{"formula": "reaction Ti(N(CH3)2)Cl* → Ti(N(CH3)2)* + Cl* on Si-terminated C49-TiSi2(021) (axes a < c < b)", "xc": "harmonic transition-state theory on rev-vdW-DF2", "remark": "this method missed its lab check on barriers", "log10 of the forward rate constant in s⁻¹ (200 °C)": 5.2, "log10 of the forward rate constant in s⁻¹ (300 °C)": 6.7, "log10 of the forward rate constant in s⁻¹ (400 °C)": 7.7, "log10 of the backward rate constant in s⁻¹ (300 °C, per site at unit coverages)": 7.4}